DFT results

Ag1 K4 Li3 Se4 in I-42m, tetragonal by LDA → volume 22.8 Å³ per atom
Cd1 Cu2 O3 in Pmmn, orthorhombic by PBEsol → volume 11.8 Å³ per atom